Calculated properties

[r2SCAN] orthorhombic Sc8RhSn2 [Immm, #71]: net spin moment (with spin-orbit coupling) = 5.18 μB per formula unit
[r2SCAN] tetragonal Y5ZnGa2 [I4/mcm, #140]: mean Bader basin volume (Y) = 20.4 Å³, mean Bader basin volume (Zn) = 42.0 Å³, mean Bader basin volume (Ga) = 32.4 Å³